Computed values

DFT-HSE06 run on triclinic AgH2SO5 in P-1, #2, neutral H-site vacancy (site 1 of 2), simulation box of 36 atoms (remark: doubtful: the cells may be in different spin or electronic states, so their differences needn't come from the stated change) finished: calculated maximum gap around the Fermi energy = 3.552 eV
DFT-PBEsol run on orthorhombic Al4CuNiCo2 in Pmm2, #25, Pd substitutional on Co (site 2 of 2), 1 in every 8 substituted finished: near-Fermi-level density of states (DOS, window half-width ≈ 0.4 eV) = 0.422 states/eV per atom
DFT-PBEsol run on tetragonal Cu2CaP2 in P4/nmm, #129 finished: ΔHf = -0.61 eV per atom
DFT-r2SCAN run on Tl2PtCl4Br2 in I4/mmm, (101) surface, 17.1 Å film finished: ionization potential (IP) = 6.90 eV
optPBE-vdW run on trigonal CaCsSbCl6(11-20) surface in P312, #149, film thickness 3.5 Å finished: calculated minimum direct band gap = 2.615 eV
DFT-PBEsol run on spinel VMg2O4, Fe substitutional on vanadium, 1 in every 4 substituted finished: energy of substitution = 2.37 eV
DFT-r2SCAN run on rhombohedral Cu2AgNi(11-20) surface in R3m, #160, film thickness 7.9 Å finished: WF = 4.24 eV
DFT-PBEsol run on tetragonal CuPN2 in I-42d, #122, Ru substitutional on Cu, 10% Ru doping finished: total spin magnetic moment of the cell = 1 Bohr magnetons, highest spin magnetic moment among all atomic sites = 0.520 Bohr magnetons
DFT-HSE06 run on monoclinic AlGaSc2N4(010) surface in C2/m, #12, film thickness 6.1 Å finished: calculated minimum direct band gap = 2.507 eV
r2SCAN+rVV10 run on orthorhombic Pt3Ti3GeSi2 in Imm2, #44, neutral Ti-site vacancy (site 1 of 2), simulation box of 36 atoms finished: calculated maximum gap around the Fermi energy = 0.464 eV, calculated HOMO-LUMO gap = 0.000 eV
DFT-r2SCAN run on tetragonal Ru4NbTi3(110) surface in P4/mmm, #123, film thickness 8.7 Å finished: mean NN distance = 2.587 Å, film thickness measured between the outermost atomic centers = 6.865 Å, minimum atomic pair distance r_min = 2.486 Å
r2SCAN-L run on rhombohedral Bi2Rh3S2 in R-3m, #166, neutral Rh-site vacancy, 28-atom host supercell, chemical potentials taken from the elemental phases (remark: doubtful: it includes the strain energy of another functional's geometry) finished: formation enthalpy = 0.08 eV
OFR2 run on trigonal Al6Cu2CoRh in P3m1, #156, neutral antisite Co on the Al sublattice (next to 6 Al, 4 Cu and 1 Rh), 30-atom host supercell, chemical potentials taken from the elemental phases (remark: doubtful: it includes the strain energy of another functional's geometry) finished: formation enthalpy = 1.15 eV
DFT-HSE06 run on CoPt3 in Pm-3m, V substituting for Co, 1 in 8 finished: near-Fermi-level density of states (DOS, window half-width ≈ 0.4 eV) = 0.550 states/eV per atom, spin polarization around the Fermi energy = -1.42 %, total spin magnetic moment of the cell = 24.28 Bohr magnetons, highest spin magnetic moment among all atomic sites = 2.509 Bohr magnetons
MACE-MPA-0+D3(BJ) (machine-learned potential) run on monoclinic Y6S3Te5Se in Cm, #8 finished: K0 = 25 GPa
PET-MAD-S 1.6 (machine-learned potential) run on monoclinic Sn2Au4SrBa3 in C2, #5 finished: ΔHf = -0.80 eV per atom
rev-vdW-DF2 run on tetragonal SnGe2 in I-4m2, #119, Sb substitutional on Ge (next to 4 Sn), 1 in every 20 substituted (remark: doubtful: it includes the strain energy of another functional's geometry) finished: energy of substitution = 0.26 eV
PET-OMat-S (machine-learned potential) run on Mg3Sc3Pd2Au in P-62m finished: arithmetic mean of the Voigt and Reuss shear moduli = 15.79 GPa, Hill-averaged Young's modulus = 44.37 GPa, elastic tensor component C11 = 93.59 GPa, elastic tensor component C12 = 74.65 GPa, elastic tensor component C13 = 70.32 GPa, elastic tensor component C33 = 83.94 GPa
HISS+SOC run on orthorhombic InZnNO in Pmc2_1, #26 finished: calculated minimum direct band gap = 1.875 eV
rVV10 run on triclinic MoNbTaS5Se in P1, #1 finished: ΔHf = -1.03 eV per atom
AM05 run on face-centered cubic Au, Na at a substitutional site, 1 in every 27 substituted (remark: doubtful: it includes the strain energy of another functional's geometry) finished: energy of substitution = -0.53 eV
r2SCAN+rVV10 run on ZrGeO4 in I41/amd, (110) surface, 4.7 Å film finished: ionization potential (IP) = 8.04 eV
DFT-r2SCAN run on rhombohedral ZrYN2(11-20) surface in R-3m, #166, film thickness 13.2 Å finished: surface energy γ = 2.59 J/m2
PET-OMat-S (machine-learned potential) run on monoclinic Co2HgCuS4 in P2/m, #10 finished: E_mix (ref. HgCoS2 and CuCoS2, both R-3m) = 21.15 meV per atom